When GaB₄P₄Sb in No. 82 is calculated with LDA (remark: doubtful: it includes the strain energy of another functional's geometry), the formation enthalpy is -0.19 eV/atom.
We ran BLYP on Ni₂LuSi₂ in No. 139 (remark: doubtful: it includes the strain energy of another functional's geometry) and found that its formation enthalpy is -0.63 eV/atom.
When SnAgHf in No. 186 is calculated with MACE-MPA-0 (machine-learned potential), the formation enthalpy is -0.13 eV/atom.
We ran PET-OMAD-S (machine-learned potential) on K2ZnCdSTe2 in Cm and found that its formation enthalpy is -0.78 eV/atom.